Computed values

According to HSE, ReO3-type tungsten trioxide has a computed direct gap Eg,dir of 2.837 eV. When WO3 (P21/c) is measured, the smallest direct gap is 3.5 eV (direct optical gap, photoelectrochemical).
At the BEEF-vdW level, NiAgIn4 (P4/mmm) shows a formation energy of 0.0 eV/atom.
At the GGA-PBEsol level, RuRh4Al5 (P4/mmm) shows a V/N of 13 A^3/atom.
At the LDA level, LaHfRh2 (P4/mmm) shows a wavenumber of the lowest-lying optical phonon at the Brillouin zone centre (negative if imaginary) of 60.97 cm-1.